DFT results

Crystal & Symmetry & System & Theory & Total magnetic moment per atom [μB/atom] \\
\hline
CoAl & Pm$\bar{3}$m, cubic & at the lattice parameters of IrAl & r²SCAN & 0.23 \\